Ca2BiMnO6 (space group P21/c); DFT (r2SCAN); largest site-resolved magnetic moment: 2.65 Bohr magnetons; magnetization: 0.00 T; unsigned degree of spin polarisation at E_F: 0.00 %; E(lowest non-FM order) − E(FM): -17 meV per magnetic atom
SrLaMnSbO6 (space group Pc); r²SCAN+U; largest site-resolved magnetic moment: 4.21 Bohr magnetons; magnetization: 0.00 T; E(lowest non-FM order) − E(FM): -14 meV per magnetic atom
Tb6CoTe2 (space group Pmc21); r²SCAN+rVV10 (remark: 4f moments left out); largest site-resolved magnetic moment: 0.79 Bohr magnetons; magnetization: 0.00 T; unsigned degree of spin polarisation at E_F: 0.00 %; E(lowest non-FM order) − E(FM): -8 meV per magnetic atom
Cs2VF5 (space group P4/mmm); DFT (r2SCAN); largest site-resolved magnetic moment: 1.52 Bohr magnetons; magnetization: 0.00 T; E(lowest non-FM order) − E(FM): -12 meV per magnetic atom
Sc4SiS2 (space group R-3m); DFT (r2SCAN); largest site-resolved magnetic moment: 0.34 Bohr magnetons; magnetization: 0.12 T; unsigned degree of spin polarisation at E_F: 0.00 %; E(lowest non-FM order) − E(FM): 6 meV per magnetic atom
iridium tetrafluoride (space group Fdd2); DFT (r2SCAN); largest site-resolved magnetic moment: 0.45 Bohr magnetons; magnetization: 0.18 T; E(lowest non-FM order) − E(FM): 2 meV per magnetic atom
SrFeTeO6 (space group C2); r²SCAN+U (remark: the magnetic order is undecided); largest site-resolved magnetic moment: 3.40 Bohr magnetons; magnetization: 0.38 T; E(lowest non-FM order) − E(FM): 0.0 meV per magnetic atom
Cu4MnTe4 (space group I-42m); DFT (r2SCAN); largest site-resolved magnetic moment: 4.02 Bohr magnetons; magnetization: 0.20 T; unsigned degree of spin polarisation at E_F: 31 %; E(lowest non-FM order) − E(FM): 31 meV per magnetic atom